First-principles data

Within r2SCAN, a Pt2CuZn(11-20) slab (R-3m) (4.1 Å thick film) is found to have a surface energy of 1.85 J/m2.
The (010) surface of Ga2Al3As5 (Cm) (6.0 Å film) was studied in vdW-DF3-opt2 (remark: doubtful: it includes the strain energy of another functional's geometry), where its surface energy equals 0.87 J/m2.
The (010) surface of GaAlAsSb (Pmm2) (14.6 Å film) was studied in PBEsol, where its surface energy equals 0.64 J/m2.
Within r2SCAN+rVV10, the (001) surface of Ru2Si (C2/m) (16.2 Å film) (remark: doubtful: it includes the strain energy of another functional's geometry) is found to have a surface energy of 2.96 J/m2.
a TiVInC(11-20) slab (P63mc) (4.6 Å thick film) was studied in PBEsol, where its surface energy equals 2.33 J/m2.
Within MS-PBEl, the (110) surface of MgWRh2 (P4/mmm) (8.1 Å film) (remark: doubtful: it includes the strain energy of another functional's geometry) is found to have a surface energy of 2.15 J/m2.
a MgCdZn3Te5(010) slab (Cm) (8.8 Å thick film) was studied in PET-OMAD-S (machine-learned potential), where its surface energy equals 0.29 J/m2.
Within CHGNet 0.3.0 (machine-learned potential), a Zr3SiO(100) slab (Cmcm) (5.2 Å thick film) is found to have a surface energy of 1.09 J/m2.
Within r2SCAN, a Mg2STe(110) slab (I-42d) (4.3 Å thick film) is found to have a surface energy of 0.40 J/m2.
a Mg2PtAg3O6(100) slab (C2/m) (7.6 Å thick film) was studied in PBEsol, where its surface energy equals 0.99 J/m2.
a Rh6NiAl5(010) slab (Cmmm) (6.3 Å thick film) was studied in HISS (remark: doubtful: it includes the strain energy of another functional's geometry), where its surface energy equals 2.32 J/m2.
Within HSEsol, a KNO2(010) slab (P21/c) (14.3 Å thick film) (remark: doubtful: it includes the strain energy of another functional's geometry) is found to have a surface energy of 0.20 J/m2.
a Zr2Pd2Au(001) slab (Cmcm) (7.3 Å thick film) was studied in HSE06 (remark: doubtful: it includes the strain energy of another functional's geometry), where its surface energy equals 1.52 J/m2.
Within r2SCAN, a Ta5Ni8(10-11) slab (R-3m) (12.2 Å thick film) is found to have a surface energy of 2.69 J/m2.
Within r2SCAN, an Y3PdZn3Ge2(10-10) slab (P-62m) (17.8 Å thick film) is found to have a surface energy of 1.41 J/m2.
Within r2SCAN+D4, the (100) surface of K4AgCl5 (I4) (9.5 Å film) (remark: doubtful: it includes the strain energy of another functional's geometry) is found to have a surface energy of 0.23 J/m2.
Within PBEsol, the (11-20) surface of LaAuAs (P3m1) (6.6 Å film) is found to have a surface energy of 1.00 J/m2.
a Pt2Al3(11-20) slab (P-3m1) (4.2 Å thick film) was studied in vdW-DF-cx (remark: doubtful: it includes the strain energy of another functional's geometry), where its surface energy equals 1.83 J/m2.
a TiW4(110) slab (I4/m) (19.9 Å thick film) was studied in MS-PBEl (remark: doubtful: it includes the strain energy of another functional's geometry), where its surface energy equals 3.99 J/m2.
Within mBEEF, a BaPd2Ga(10-10) slab (P63/mmc) (3.8 Å thick film) (remark: doubtful: it includes the strain energy of another functional's geometry) is found to have a surface energy of 1.03 J/m2.
Within r2SCAN, a NiAu2Zn(110) slab (P4mm) (4.0 Å thick film) is found to have a surface energy of 1.20 J/m2.
Within N12, a W2Si(010) slab (Fddd) (8.4 Å thick film) (remark: doubtful: it includes the strain energy of another functional's geometry) is found to have a surface energy of 2.91 J/m2.
a Sr5N2S2(100) slab (C2/m) (11.3 Å thick film) was studied in PBEsol, where its surface energy equals 0.44 J/m2.
a Nb4ZnSnC2(11-20) slab (P-6m2) (7.9 Å thick film) was studied in PET-MAD-S 1.6 (machine-learned potential), where its surface energy equals 2.28 J/m2.
Within HSE06, the (100) surface of Bi2O2Se (C2/c) (4.1 Å film) is found to have a surface energy of 0.13 J/m2.
Within MS1, a TiNi4(110) slab (I4/m) (7.9 Å thick film) (remark: doubtful: it includes the strain energy of another functional's geometry) is found to have a surface energy of 2.62 J/m2.
The (001) surface of Pd3Ag2S (P4132) (5.4 Å film) was studied in r2SCAN, where its surface energy equals 1.08 J/m2.
Within HSE06, a TiPd2(001) slab (I4/mmm) (4.3 Å thick film) (remark: doubtful: it includes the strain energy of another functional's geometry) is found to have a surface energy of 1.74 J/m2.
Within HSE06, a FrCdP(100) slab (P4/nmm) (15.7 Å thick film) is found to have a surface energy of 0.36 J/m2.
a SrMgAu(010) slab (Pnma) (6.7 Å thick film) was studied in PET-OMat-S (machine-learned potential), where its surface energy equals 0.61 J/m2.
Within r2SCAN, a BaMgAuGa2(100) slab (Imm2) (11.1 Å thick film) is found to have a surface energy of 0.90 J/m2.
Within r2SCAN, a MgBeSn2As4(100) slab (I-4) (14.4 Å thick film) is found to have a surface energy of 0.84 J/m2.